Calculated properties

| Crystal | Space group | System | Theory | Cell volume per atom [Å³ per atom] |
|---|---|---|---|---|
| Mo5Ti3N8 | Pmm2 | +1.5% axial strain in the [001] direction | r2SCAN meta-GGA | 10 |